Calculated properties

Si dangling-bond site (neighbours: two O, one Ge) near the SiO2-on-Ge(001) interface, 1.1 Å into the amorphous SiO2 from interface 2, total charge 0, reaction: Si• + HCl → Si-Cl + H by LC-ωPBE (remark: one path at one site in one model; the products have a lower arrangement; not checked against measurements) → relative energy of the final state (zero: separated neutral dangling bond and HCl gas molecule) 0.56 eV